r2SCAN run on bcc W(110)/Si (7 atoms/nm²)/bcc W(110) interface, stack given from the bottom upwards, close-packed rows aligned (remark: an idealized interface; a lower structure may exist) finished: mean Bader charge of the interlayer's Si atoms = -0.39 e, shortest Si-W distance = 2.59 Å
r2SCAN run on fcc Ir(111)/Ir(111) interface with 6.9 × 10¹⁴ Si atoms/cm² between the two sides, bottom-to-top order, close-packed directions parallel, both leads aligned (remark: an idealized interface) finished: mean Bader charge of the interlayer's Si atoms = 1.29 e, shortest Si-Ir distance = 2.44 Å